Computed values

According to r2SCAN+rVV10, monoclinic Pd1 Pt1 S6 Sn2 [Cm] has an atomic volume of 23.4 Å³ per atom.
According to vdW-DF2, tetragonal Ni1 Ta4 [I4/m] has an atomic volume of 17.7 Å³ per atom.